Task: estimate the ωB97M-V//ωB97X-D3(BJ) result for gaseous Co(SiH3)(CO)4 (name: tetracarbonyl(silyl)cobalt).
Answer: ΔE for cation relaxation from the neutral equilibrium structure -0.89 eV and anion relaxation energy (E_relaxed − E_neutral geometry) -0.67 eV

Q: What does ωB97M-V//ωB97X-D3(BJ) give for gaseous Ir(CO)(PH3) (name: carbonyl(phosphine)iridium)?
A: The ΔE for cation relaxation from the neutral equilibrium structure is -0.37 eV and the anion relaxation energy (E_relaxed − E_neutral geometry) is -0.37 eV.

Task: estimate the ωB97M-V//ωB97X-D3(BJ) result for gaseous Ti(GeH3)Cl3 (name: trichloro(germyl)titanium).
Answer: energy change of the cation on relaxation from the neutral geometry (with rearrangement) -1.78 eV and anion relaxation energy (E_relaxed − E_neutral geometry) -0.56 eV

Q: What does ωB97M-V//ωB97X-D3(BJ) give for gaseous Co(acac)2 (name: bis(acetylacetonato)cobalt) (remark: spin-contaminated)?
A: The ΔE for cation relaxation from the neutral equilibrium structure is -0.57 eV.

Task: estimate the ωB97M-V//ωB97X-D3(BJ) result for gaseous InHCl2 (name: dichlorohydridoindium).
Answer: ΔE for cation relaxation from the neutral equilibrium structure -0.87 eV and anion relaxation energy (E_relaxed − E_neutral geometry) -1.30 eV

Q: What does ωB97M-V//ωB97X-D3(BJ) give for gaseous NbFCl2 (name: dichlorofluoroniobium)?
A: The ΔE for cation relaxation from the neutral equilibrium structure is -0.26 eV and the anion relaxation energy (E_relaxed − E_neutral geometry) is -0.43 eV.

Task: estimate the ωB97M-V//ωB97X-D3(BJ) result for gaseous YI3 (name: yttrium triiodide).
Answer: ΔE for cation relaxation from the neutral equilibrium structure -0.70 eV and anion relaxation energy (E_relaxed − E_neutral geometry) -0.22 eV

Q: What does ωB97M-V//ωB97X-D3(BJ) give for gaseous TaH2Cl2 (name: dichlorodihydridotantalum)?
A: The ΔE for cation relaxation from the neutral equilibrium structure is -0.28 eV and the anion relaxation energy (E_relaxed − E_neutral geometry) is -0.29 eV.

Task: estimate the ωB97M-V//ωB97X-D3(BJ) result for gaseous BiPh (name: phenylbismuth).
Answer: ΔE for cation relaxation from the neutral equilibrium structure -0.08 eV and anion relaxation energy (E_relaxed − E_neutral geometry) -0.04 eV

Task: estimate the ωB97M-V//ωB97X-D3(BJ) result for gaseous ZnCpMe (name: (cyclopentadienyl)(methyl)zinc).
Answer: energy change of the cation on relaxation from the neutral geometry (with rearrangement) -0.42 eV

Task: estimate the ωB97M-V//ωB97X-D3(BJ) result for gaseous BCl(NH3) (name: amminechloroboron).
Answer: ΔE for cation relaxation from the neutral equilibrium structure -0.70 eV

Q: What does ωB97M-V//ωB97X-D3(BJ) give for gaseous ZnEt(tBu) (name: (tert-butyl)(ethyl)zinc)?
A: The ΔE for cation relaxation from the neutral equilibrium structure is -0.54 eV.

Task: estimate the ωB97M-V//ωB97X-D3(BJ) result for gaseous ClNO (name: nitrosyl chloride).
Answer: energy change on geometry relaxation after vertical ionization of the neutral (cation breaks into loosely associated fragments) -0.70 eV and energy of the optimised anion (weakly bound fragments) relative to the anion at the neutral geometry -1.02 eV

Task: estimate the ωB97M-V//ωB97X-D3(BJ) result for gaseous SiEt4 (name: tetraethylsilane).
Answer: ΔE for cation relaxation from the neutral equilibrium structure -0.91 eV

Q: What does ωB97M-V//ωB97X-D3(BJ) give for gaseous GaMe3(OMe2) (name: (dimethyl ether)trimethylgallium)?
A: The ΔE for cation relaxation from the neutral equilibrium structure is -1.11 eV.

Q: What does ωB97M-V//ωB97X-D3(BJ) give for gaseous Y(OH)2 (name: dihydroxoyttrium)?
A: The ΔE for cation relaxation from the neutral equilibrium structure is -0.10 eV and the anion relaxation energy (E_relaxed − E_neutral geometry) is -0.02 eV.

Task: estimate the ωB97M-V//ωB97X-D3(BJ) result for gaseous MnOBr (name: bromooxomanganese) (remark: spin-contaminated).
Answer: energy change of the cation on relaxation from the neutral geometry (with rearrangement) -0.94 eV and anion relaxation energy (E_relaxed − E_neutral geometry) -0.17 eV

Q: What does ωB97M-V//ωB97X-D3(BJ) give for gaseous TeHCl (name: chlorohydridotellurium)?
A: The ΔE for cation relaxation from the neutral equilibrium structure is -0.06 eV and the anion relaxation energy (E_relaxed − E_neutral geometry) is -1.05 eV.

Task: estimate the ωB97M-V//ωB97X-D3(BJ) result for gaseous RuO(OH)2 (name: dihydroxooxoruthenium) (remark: a ground state's spin is unsure).
Answer: ΔE for cation relaxation from the neutral equilibrium structure -0.35 eV and anion relaxation energy (E_relaxed − E_neutral geometry) -0.17 eV

Task: estimate the ωB97M-V//ωB97X-D3(BJ) result for gaseous GeH2Me (name: dihydrido(methyl)germanium).
Answer: ΔE for cation relaxation from the neutral equilibrium structure -0.86 eV and anion relaxation energy (E_relaxed − E_neutral geometry) -0.60 eV

Q: What does ωB97M-V//ωB97X-D3(BJ) give for gaseous SiCl2(C2H4) (name: dichloro(ethylene)silicon)?
A: The ΔE for cation relaxation from the neutral equilibrium structure is -0.95 eV.

Q: What does ωB97M-V//ωB97X-D3(BJ) give for gaseous BFCl2 (name: dichlorofluoroborane)?
A: The ΔE for cation relaxation from the neutral equilibrium structure is -0.39 eV.

Task: estimate the ωB97M-V//ωB97X-D3(BJ) result for gaseous GeMe3(CH2Ph) (name: (benzyl)trimethylgermane).
Answer: ΔE for cation relaxation from the neutral equilibrium structure -0.47 eV

Q: What does ωB97M-V//ωB97X-D3(BJ) give for gaseous SnFBr3 (name: tribromofluorotin)?
A: The ΔE for cation relaxation from the neutral equilibrium structure is -0.74 eV and the anion relaxation energy (E_relaxed − E_neutral geometry) is -1.10 eV.

Task: estimate the ωB97M-V//ωB97X-D3(BJ) result for gaseous Si(CF3)3 (name: tris(trifluoromethyl)silicon).
Answer: energy change of the cation on relaxation from the neutral geometry (with rearrangement) -4.00 eV and anion relaxation energy (E_relaxed − E_neutral geometry) -0.81 eV

Q: What does ωB97M-V//ωB97X-D3(BJ) give for gaseous Sn(NEtMe)2 (name: bis(ethylmethylamido)tin)?
A: The ΔE for cation relaxation from the neutral equilibrium structure is -0.45 eV and the anion relaxation energy (E_relaxed − E_neutral geometry) is -0.27 eV.

Task: estimate the ωB97M-V//ωB97X-D3(BJ) result for gaseous MoO2Cl2(py) (name: dichlorodioxo(pyridine)molybdenum).
Answer: energy change of the cation on relaxation from the neutral geometry (with rearrangement) -1.27 eV and anion relaxation energy (E_relaxed − E_neutral geometry) -0.52 eV

Q: What does ωB97M-V//ωB97X-D3(BJ) give for gaseous InClBr (name: bromochloroindium)?
A: The ΔE for cation relaxation from the neutral equilibrium structure is -1.00 eV and the anion relaxation energy (E_relaxed − E_neutral geometry) is -0.59 eV.

Task: estimate the ωB97M-V//ωB97X-D3(BJ) result for gaseous SbS (name: antimony monosulfide).
Answer: ΔE for cation relaxation from the neutral equilibrium structure -0.06 eV and anion relaxation energy (E_relaxed − E_neutral geometry) -0.14 eV

Q: What does ωB97M-V//ωB97X-D3(BJ) give for gaseous AlCl(NHtBu) (name: (tert-butylamido)chloroaluminium)?
A: The energy change of the cation on relaxation from the neutral geometry (with rearrangement) is -1.39 eV and the anion relaxation energy (E_relaxed − E_neutral geometry) is -0.49 eV.

Task: estimate the ωB97M-V//ωB97X-D3(BJ) result for gaseous Ir(OMe) (name: methoxoiridium) (remark: not a one-electron transition, so may not be a spectrum's first strong band).
Answer: ΔE for cation relaxation from the neutral equilibrium structure -0.06 eV

Q: What does ωB97M-V//ωB97X-D3(BJ) give for gaseous InMe(OH) (name: hydroxo(methyl)indium)?
A: The ΔE for cation relaxation from the neutral equilibrium structure is -1.02 eV and the anion relaxation energy (E_relaxed − E_neutral geometry) is -0.31 eV.